{"compound": "LaYIn6", "space_group": "P-6m2", "method": "r2SCAN", "electric field gradient Vzz at La [×10²¹ V/m²]": 1.69, "asymmetry parameter of the electric field gradient at La": 0.00, "magnitude of the La quadrupole coupling constant [MHz]": 8.44, "highest ν_NQR(La) [MHz]": 1.81}
{"compound": "YPdSi₃", "space_group": "P2/m", "method": "r2SCAN", "electric field gradient Vzz at Y [×10²¹ V/m²]": 1.79, "asymmetry parameter of the electric field gradient at Y": 0.13, "electric field gradient Vzz at Pd [×10²¹ V/m²]": -4.72, "asymmetry parameter of the electric field gradient at Pd": 0.02, "magnitude of the Pd quadrupole coupling constant [MHz]": 75.4, "highest ν_NQR(Pd) [MHz]": 22.6}
{"compound": "Mg2Ir2Si", "space_group": "P4/mbm", "method": "r2SCAN", "electric field gradient Vzz at Mg [×10²¹ V/m²]": 2.17, "asymmetry parameter of the electric field gradient at Mg": 0.39, "magnitude of the Mg quadrupole coupling constant [MHz]": 10.4, "highest ν_NQR(Mg) [MHz]": 3.04, "electric field gradient Vzz at Si [×10²¹ V/m²]": 7.80, "asymmetry parameter of the electric field gradient at Si": 0.00}
{"compound": "Hf₂Mn", "space_group": "Fd-3m", "method": "r2SCAN", "electric field gradient Vzz at Mn [×10²¹ V/m²]": 1.10, "asymmetry parameter of the electric field gradient at Mn": 0.52, "magnitude of the Mn quadrupole coupling constant [MHz]": 8.77, "highest ν_NQR(Mn) [MHz]": 2.51}
{"compound": "ordered Hf₀.₅Ti₂.₅In", "space_group": "I4/mmm", "method": "r2SCAN", "electric field gradient Vzz at Hf [×10²¹ V/m²]": 23.7, "asymmetry parameter of the electric field gradient at Hf": 0.00, "magnitude of the Hf quadrupole coupling constant [MHz]": 1931, "highest ν_NQR(Hf) [MHz]": 414, "electric field gradient Vzz at In [×10²¹ V/m²]": -8.16, "asymmetry parameter of the electric field gradient at In": 0.00}
{"compound": "CsTeF6", "space_group": "R-3m", "method": "r2SCAN", "electric field gradient Vzz at F [×10²¹ V/m²]": 15.1, "asymmetry parameter of the electric field gradient at F": 0.07}
{"compound": "Ni₁₄CuSn", "space_group": "Amm2", "method": "r2SCAN", "electric field gradient Vzz at Cu [×10²¹ V/m²]": 3.57, "asymmetry parameter of the electric field gradient at Cu": 0.57, "magnitude of the Cu quadrupole coupling constant [MHz]": 19.0, "highest ν_NQR(Cu) [MHz]": 10.0, "electric field gradient Vzz at Sn [×10²¹ V/m²]": -4.48, "asymmetry parameter of the electric field gradient at Sn": 0.01}
{"compound": "Cr₄OF₁₁", "space_group": "P1", "method": "r²SCAN+U", "electric field gradient Vzz at O [×10²¹ V/m²]": -11.4, "asymmetry parameter of the electric field gradient at O": 0.95, "magnitude of the O quadrupole coupling constant [MHz]": 7.03, "highest ν_NQR(O) [MHz]": 1.88}
{"compound": "Ta₂Nb₅Pd₂", "space_group": "P-1", "method": "r2SCAN", "electric field gradient Vzz at Ta [×10²¹ V/m²]": 12.4, "asymmetry parameter of the electric field gradient at Ta": 0.32, "magnitude of the Ta quadrupole coupling constant [MHz]": 948, "highest ν_NQR(Ta) [MHz]": 201, "electric field gradient Vzz at Pd [×10²¹ V/m²]": -2.61, "asymmetry parameter of the electric field gradient at Pd": 0.70}
{"compound": "La₆RuIrPt₂", "space_group": "R3", "method": "r2SCAN", "electric field gradient Vzz at Ru [×10²¹ V/m²]": -1.27, "asymmetry parameter of the electric field gradient at Ru": 0.00, "magnitude of the Ru quadrupole coupling constant [MHz]": 14.2, "highest ν_NQR(Ru) [MHz]": 4.25}
{"compound": "La₃WO₇", "space_group": "P2₁/m", "method": "r²SCAN+U", "electric field gradient Vzz at W [×10²¹ V/m²]": -9.37, "asymmetry parameter of the electric field gradient at W": 0.83}
{"compound": "Ba₃Ga₂TiO₈", "space_group": "P-3m1", "method": "r2SCAN", "electric field gradient Vzz at Ga [×10²¹ V/m²]": -10.2, "asymmetry parameter of the electric field gradient at Ga": 0.00, "magnitude of the Ga quadrupole coupling constant [MHz]": 42.0, "highest ν_NQR(Ga) [MHz]": 21.0, "electric field gradient Vzz at Ti [×10²¹ V/m²]": -0.62, "asymmetry parameter of the electric field gradient at Ti": 0.00}
{"compound": "Ba₄Pd", "space_group": "P2/m", "method": "r²SCAN+rVV10", "electric field gradient Vzz at Pd [×10²¹ V/m²]": -3.93, "asymmetry parameter of the electric field gradient at Pd": 0.13, "magnitude of the Pd quadrupole coupling constant [MHz]": 62.7, "highest ν_NQR(Pd) [MHz]": 18.7}
{"compound": "CaScPd", "space_group": "P4/nmm", "method": "r2SCAN", "electric field gradient Vzz at Ca [×10²¹ V/m²]": -1.02, "asymmetry parameter of the electric field gradient at Ca": 0.00, "magnitude of the Ca quadrupole coupling constant [MHz]": 1.01, "highest ν_NQR(Ca) [MHz]": 0.216, "electric field gradient Vzz at Sc [×10²¹ V/m²]": 1.02, "asymmetry parameter of the electric field gradient at Sc": 0.00}
{"compound": "Y₃Mg₃PdAg₂", "space_group": "P-62m", "method": "r2SCAN", "electric field gradient Vzz at Pd [×10²¹ V/m²]": 0.45, "asymmetry parameter of the electric field gradient at Pd": 0.00, "magnitude of the Pd quadrupole coupling constant [MHz]": 7.23, "highest ν_NQR(Pd) [MHz]": 2.17, "electric field gradient Vzz at Ag [×10²¹ V/m²]": 3.82, "asymmetry parameter of the electric field gradient at Ag": 0.00}
{"compound": "ScCuAg₂", "space_group": "I-4m2", "method": "r2SCAN", "electric field gradient Vzz at Sc [×10²¹ V/m²]": 1.93, "asymmetry parameter of the electric field gradient at Sc": 0.00, "magnitude of the Sc quadrupole coupling constant [MHz]": 10.2, "highest ν_NQR(Sc) [MHz]": 2.20, "electric field gradient Vzz at Cu [×10²¹ V/m²]": -1.57, "asymmetry parameter of the electric field gradient at Cu": 0.00}
{"compound": "ordered SnI₁.₅Cl₀.₅", "space_group": "C2/m", "method": "r²SCAN+rVV10", "electric field gradient Vzz at Cl [×10²¹ V/m²]": -1.25, "asymmetry parameter of the electric field gradient at Cl": 0.12, "magnitude of the Cl quadrupole coupling constant [MHz]": 2.47, "highest ν_NQR(Cl) [MHz]": 1.24}
{"compound": "C₃₀H₄₄N₂O₄", "space_group": "P-1", "method": "r²SCAN+rVV10", "electric field gradient Vzz at N [×10²¹ V/m²]": -8.01, "asymmetry parameter of the electric field gradient at N": 0.57, "magnitude of the N quadrupole coupling constant [MHz]": 3.96, "highest ν_NQR(N) [MHz]": 3.53}
{"compound": "Pd6Ag5Sb", "space_group": "Immm", "method": "r2SCAN", "electric field gradient Vzz at Sb [×10²¹ V/m²]": -6.42, "asymmetry parameter of the electric field gradient at Sb": 0.60, "magnitude of the Sb quadrupole coupling constant [MHz]": 84.3, "highest ν_NQR(Sb) [MHz]": 23.8}
{"compound": "MgCuGe", "space_group": "P4/nmm", "method": "r2SCAN", "electric field gradient Vzz at Mg [×10²¹ V/m²]": -0.72, "asymmetry parameter of the electric field gradient at Mg": 0.00, "magnitude of the Mg quadrupole coupling constant [MHz]": 3.47, "highest ν_NQR(Mg) [MHz]": 1.04, "electric field gradient Vzz at Cu [×10²¹ V/m²]": 0.44, "asymmetry parameter of the electric field gradient at Cu": 0.00}
{"compound": "La₂ZnRuO₆", "space_group": "R-3", "method": "r2SCAN", "electric field gradient Vzz at La [×10²¹ V/m²]": 9.93, "asymmetry parameter of the electric field gradient at La": 0.00, "magnitude of the La quadrupole coupling constant [MHz]": 49.5, "highest ν_NQR(La) [MHz]": 10.6, "electric field gradient Vzz at Zn [×10²¹ V/m²]": 1.43, "asymmetry parameter of the electric field gradient at Zn": 0.00}
{"compound": "BaPdZnSi₂", "space_group": "I-4m2", "method": "r2SCAN", "electric field gradient Vzz at Ba [×10²¹ V/m²]": 2.20, "asymmetry parameter of the electric field gradient at Ba": 0.00, "magnitude of the Ba quadrupole coupling constant [MHz]": 12.6, "highest ν_NQR(Ba) [MHz]": 6.29, "electric field gradient Vzz at Pd [×10²¹ V/m²]": 0.39, "asymmetry parameter of the electric field gradient at Pd": 0.00}
{"compound": "YMgInS₄", "space_group": "Imma", "method": "r2SCAN", "electric field gradient Vzz at Y [×10²¹ V/m²]": 1.06, "asymmetry parameter of the electric field gradient at Y": 0.20, "electric field gradient Vzz at Mg [×10²¹ V/m²]": 0.33, "asymmetry parameter of the electric field gradient at Mg": 0.22, "magnitude of the Mg quadrupole coupling constant [MHz]": 1.58, "highest ν_NQR(Mg) [MHz]": 0.470}
{"compound": "LiAgMnCl₆", "space_group": "P-31c", "method": "r²SCAN+U", "electric field gradient Vzz at Li [×10²¹ V/m²]": 0.011, "asymmetry parameter of the electric field gradient at Li": 0.00, "magnitude of the Li quadrupole coupling constant [MHz]": 0.010, "highest ν_NQR(Li) [MHz]": 0.005, "electric field gradient Vzz at Ag [×10²¹ V/m²]": -1.75, "asymmetry parameter of the electric field gradient at Ag": 0.00}
{"compound": "Sr₃Ca₄Sn₃N₂", "space_group": "Cmmm", "method": "r2SCAN", "electric field gradient Vzz at N [×10²¹ V/m²]": 1.48, "asymmetry parameter of the electric field gradient at N": 0.12, "magnitude of the N quadrupole coupling constant [MHz]": 0.730, "highest ν_NQR(N) [MHz]": 0.570}
{"compound": "RbSb₂Br₇", "space_group": "P-1", "method": "r²SCAN+rVV10", "electric field gradient Vzz at Rb [×10²¹ V/m²]": -0.64, "asymmetry parameter of the electric field gradient at Rb": 0.91, "magnitude of the Rb quadrupole coupling constant [MHz]": 2.08, "highest ν_NQR(Rb) [MHz]": 1.18}
{"compound": "RbSnPO4", "space_group": "P21/m", "method": "r2SCAN", "electric field gradient Vzz at P [×10²¹ V/m²]": -2.92, "asymmetry parameter of the electric field gradient at P": 0.17}
{"compound": "BaIn₂PaCl₈", "space_group": "Pmmm", "method": "r²SCAN+rVV10", "electric field gradient Vzz at Ba [×10²¹ V/m²]": 4.82, "asymmetry parameter of the electric field gradient at Ba": 0.88, "magnitude of the Ba quadrupole coupling constant [MHz]": 27.5, "highest ν_NQR(Ba) [MHz]": 15.4, "electric field gradient Vzz at In [×10²¹ V/m²]": 2.90, "asymmetry parameter of the electric field gradient at In": 0.25}
{"compound": "Rh₂PdSn₂", "space_group": "P4/mbm", "method": "r2SCAN", "electric field gradient Vzz at Rh [×10²¹ V/m²]": -1.62, "asymmetry parameter of the electric field gradient at Rh": 0.39, "electric field gradient Vzz at Pd [×10²¹ V/m²]": -4.86, "asymmetry parameter of the electric field gradient at Pd": 0.00, "magnitude of the Pd quadrupole coupling constant [MHz]": 77.6, "highest ν_NQR(Pd) [MHz]": 23.3}
{"compound": "Cs₂V₅O₁₃", "space_group": "I4mm", "method": "r²SCAN+U", "electric field gradient Vzz at Cs [×10²¹ V/m²]": 2.96, "asymmetry parameter of the electric field gradient at Cs": 0.64, "magnitude of the Cs quadrupole coupling constant [MHz]": 0.246, "highest ν_NQR(Cs) [MHz]": 0.050}
{"compound": "Ti4Ta2Nb", "space_group": "P-1", "method": "r2SCAN", "electric field gradient Vzz at Ta [×10²¹ V/m²]": 7.87, "asymmetry parameter of the electric field gradient at Ta": 0.76, "magnitude of the Ta quadrupole coupling constant [MHz]": 604, "highest ν_NQR(Ta) [MHz]": 121, "electric field gradient Vzz at Nb [×10²¹ V/m²]": 3.49, "asymmetry parameter of the electric field gradient at Nb": 0.38}
{"compound": "Y₂InAlC", "space_group": "P4/mmm", "method": "r2SCAN", "electric field gradient Vzz at Al [×10²¹ V/m²]": -5.69, "asymmetry parameter of the electric field gradient at Al": 0.00, "magnitude of the Al quadrupole coupling constant [MHz]": 20.2, "highest ν_NQR(Al) [MHz]": 6.05, "electric field gradient Vzz at C [×10²¹ V/m²]": 1.57, "asymmetry parameter of the electric field gradient at C": 0.00}